Simulation summary

| Compound | System | Functional | Remark | Result |
|---|---|---|---|---|
| amorphous SiO2 surface carrying 4.1 × 10¹⁴ OH/cm² | band of the antisymmetric Si-O stretch of O bonded to two Si (one mode per cell) at the reacting site after the step O-H* + SiCl4 → O-SiCl3* + HCl, cell area 1.5 nm² | r2SCAN+rVV10 | not checked against measurements; one small patch, and a learned potential made the glass; the product may have lower forms | IIR per cell (E ⊥ surface) 210 km/mol |
| gaseous SnMe3(OH)⁺ | doublet, cation of: hydroxotrimethyltin | ωB97X-D3(BJ) | - | shortest centre–ligand Sn–C bond distance 2.099 Å; longest center-to-ligand Sn–C distance 2.491 Å; R_Sn–O 1.925 Å; C-Sn-C bond angle (min.) 97 degrees; largest carbon–tin–carbon bond angle 133 degrees; smallest angle subtended at tin by its carbon and oxygen neighbours 93 degrees |
| aqueous [Ce(H3SiO4)(H2O)7]²⁺ | dodecahedral, doublet, ligand bound by 1 O, protonated at O ×3; ligand, in any protonation state: silicate | B3LYP-D4/C-PCM with no outer waters | - | highest ν_harm 3842 cm-1 |
| amorphous In-Zn oxide (In:Zn = 1:2) | In atom (bonded to 4 O and 1 H; to 5 O without the defect; 1.93 Å from the defect) at an O vacancy holding one H (charge +1; as H on metal; the missing O was bonded to 4 In; nearest metals In at 1.9 Å, In at 2.2 Å, In at 2.5 Å, Zn at 2.9 Å and In at 2.9 Å) | LAK on r2SCAN geometries | such values missed their lab check, which had only other elements; a learned potential made the glass | ¹¹⁵In nuclear quadrupole coupling constant (C_Q) 276 MHz |
| bare W(110) | reaction HfCl4 → HfCl3* + Cl* at a full inhibitor layer of HCOOH (bound by HCOOH → CHO2* + ½ H2; 7.4 per nm²), 1.48 nm² cell | r2SCAN+rVV10 | the inhibitors move aside, over an unknown barrier | q_Bader of the reacting W atom at the transition state 0.10 e; q_Bader of the reacting Hf atom at the transition state 2.57 e; q_Bader of the reacting Cl atom at the transition state -0.68 e |
| substitutional P on the Al sublattice at the Σ5 (310)/[001] STGB in θ-CuAl2 | 0.91 nm² per solute atom | r2SCAN | not checked against measurements | segregation energy at the most stable site, relative to a substitutional site in bulk CuAl2 (negative = favorable segregation) -0.51 eV |
| elementary step C2H2_ad → 2 CH_ad on Si-terminated NiSi2(111) | - | RPBE//rev-vdW-DF2 | a much lower path may exist | reaction barrier measured from the adsorbed reactant 2.03 eV; transition-state energy relative to the gas-phase reactant 0.75 eV |
| the reaction MoCpN(CO)2* → MoCp(CO)2* + N* on Mo(110) | - | rev-vdW-DF2 | the saddle has no imaginary mode on a rigid slab | r(Mo···N) of the scissile bond in the transition structure 3.02 Å; total net Bader charge of the adsorbed species in the TS geometry -2.85 e; change in forward activation energy on including zero-point energy -0.05 eV |
| Hf(NH)Br* dissociation to HfNBr* + H* on the HfN(100) surface exposing both Hf and N | - | rev-vdW-DF2 | the program warned about an electronic state; the barrier may be too low, as DFT didn't follow the whole path | r(N···H) of the scissile bond in the transition structure 1.48 Å; rigid-slab imaginary frequency at the first-order saddle point, given as a positive number 1251 cm-1; total net Bader charge of the adsorbed species in the TS geometry -0.78 e; change in forward activation energy on including zero-point energy -0.12 eV |
| CF3C(O)CC(CF3)O(ads) → CC(CF3)O(ads) + CF3CO(ads) on Ir(111) | - | rev-vdW-DF2 | not checked against measurements | reaction energy relative to isolated adsorbed species, without coadsorbate interactions -0.19 eV |
| gaseous CrCl2⁻ | sextet, anion of: chromium dichloride | ωB97X-D3(BJ) | - | Cr–Cl interatomic distance (central atom to ligand) 2.325 Å; ∠Cl–Cr–Cl 180 degrees |
| amorphous InGaZnO4 (cooled at 3 K/ps) | H atom (neighbours Ga at 1.56 Å (which has 3 O), Zn at 2.23 Å (4 O); nearest O at 2.52 and 2.56 Å) at an O vacancy holding one H (charge +1; as H on metal; the missing O was bonded to 1 Ga and 2 Zn; nearest metals Ga at 1.5 Å, Zn at 2.0 Å, Zn at 2.6 Å, Ga at 2.9 Å and Ga at 2.9 Å) | LAK on r2SCAN geometries | such values missed their lab check, which had only other elements; a learned potential made the glass; includes a lasting rearrangement of the glass | ²H QCC (C_Q) 0.074 MHz; asymmetry ηQ of the quadrupole coupling tensor 0.14 |
| α-Al2O3 | V_Al–N_O, charge -1, spin 1/2, about C1 symmetry, nucleus: Al with 6 O at 1.84 to 1.96 Å, 2.72 Å from the atom with the most spin | HSE06 | the isotropic part lacks core polarization | isotropic ²⁷Al HFCC 32.6 MHz; ²⁷Al anisotropic hyperfine constant b (A∥ = a + 2b) 2.54 MHz |
| gas-phase reaction AsH2(NH2) → AsH + NH3 | - | ωB97M-V//PBE0-D3(BJ) | not checked against measurements | reaction enthalpy at 298 K 108.9 kJ/mol; ΔGr at 298 K and 1 bar 71 kJ/mol; ΔGr at 500 K and 1 bar 45 kJ/mol; ΔGr at 700 K and 1 bar 20 kJ/mol |
| monoclinic (P21/c) HfO2 with La on 6.25% of the cation sites and compensating vacancies on 1.56% of the O sites | clamped to the polar phase's (001) plane at +3% biaxial strain, in its own lowest orientation, one quasi-random Hf30La2O63 cell | r2SCAN+rVV10 | - | volume per cation 35.48 Å3; half the trace of the in-plane stress tensor (tensile positive) 3.4 GPa |
| a free-standing (111) film of 5 cation layers cut from monoclinic (P21/c) HfO2 | bare | r2SCAN+rVV10 | not checked against measurements; the k-mesh can miss a band edge | EA (bulk band edge, mean of both faces) 2.81 eV |
| aqueous conversion of [In(C2H7NO)2(H2O)2]³⁺ (distorted octahedral, singlet, ligand bound by 2 alcohol OH and 2 amine N, protonated at coordinated alcohol O ×2) to [In(C2H7NO)2(H2O)3]³⁺ (octahedral, singlet, ligand bound by 1 alcohol OH and 2 amine N, protonated at alcohol O and coordinated alcohol O) | balanced by liquid water; ligand, in any protonation state: ethanolamine | PBE0-D3(BJ)/SMD//B3LYP-D4 with no outer waters | not checked against measurements | Gibbs energy change under standard-state conditions at 25 °C 8.2 kJ/mol |
| amorphous In-Ga-Zn-O (In:Ga:Zn = 2:1:1) | Zn atom (bonded to 3 O; to 4 O without the defect; 1.85 Å from the defect) at an O vacancy (charge 0; the missing O was bonded to 2 In and 2 Zn; nearest metals Zn at 1.6 Å, Zn at 1.9 Å, In at 2.1 Å, In at 2.5 Å and Ga at 3.4 Å) | r2SCAN | not checked against measurements; a learned potential made the glass; with the core hole its sign may differ | initial-state chemical shift of the Zn 1s binding energy from its mean in the defect-free film 0.59 eV; initial-state contribution to the Zn 1s binding energy shift, referenced to the same atom with no defect present 0.69 eV |
| anatase TiO2 | V_Ti–F_O, defect charge of -3 | r2SCAN | - | average net Bader charge of 2 oxygen atoms at a distance of 3.8 Å from the defect centre -1.17 e; average net Bader charge of 4 titanium atoms at a distance of 3.9 Å from the defect centre 2.29 e |
| isolated W adatom on one Al layer pseudomorphic with Ru(0001) | - | transition-state theory on PBEsol with r2SCAN+rVV10's prefactor | not checked against measurements; functionals disagree on its spin; the added element's arrangement is assumed | single-path hopping rate in the most favorable direction at 25 °C 3.6e+07 s⁻¹; single-path hopping rate in the most favorable direction at 100 °C 3.3e+08 s⁻¹; single-path hopping rate in the most favorable direction at 250 °C 4.3e+09 s⁻¹; single-path hopping rate in the most favorable direction at 400 °C 1.8e+10 s⁻¹ |
| amorphous In-Ga-Zn-O (In:Ga:Zn = 1:1:4) | Zn atom (neighbours O at 1.98, 2.02, 2.08 and 2.24 Å; nearest metal Zn at 2.96 Å; 1.9 Å from the defect) at an O vacancy (charge +1; the missing O was bonded to 3 Zn; nearest metals Zn at 1.9 Å, Zn at 1.9 Å, Zn at 2.5 Å, Zn at 3.0 Å and Zn at 3.0 Å) | r2SCAN | a learned potential made the glass; it may ionize in a larger cell; this form is never the stable one in HSE06 | atomic s spin population ρs in the PAW sphere 0.036 electrons; p-electron spin moment of the atom within its PAW sphere 0.029 electrons; d component of the site-projected spin magnetisation (PAW sphere) 0.006 electrons |
| Cu_5 cluster on OH/H-terminated Si(100)-(2×1) (one OH and one H per dimer, all OH on the same side of the dimer row) | most stable configuration found, no reaction with the surface | r2SCAN+rVV10 | this method missed its lab check; an atom lies within the surface; may include a change of the surface itself; includes the cost of raising sunken adatoms to the surface; rests on an intact structure that is metastable against reacting with the surface | single-atom removal energy, referenced to an isolated adatom on the surface 0.77 eV |
| gaseous FeMe | name: methyliron | ωB97M-V without VV10//ωB97X-D3(BJ) | - | permanent dipole moment 1.87 D |
| gaseous SiClI | name: chloroiodosilylene | ωB97X-D3(BJ) | - | R_Si–Cl 2.069 Å; R_Si–I 2.446 Å; ∠Cl–Si–I 101 degrees |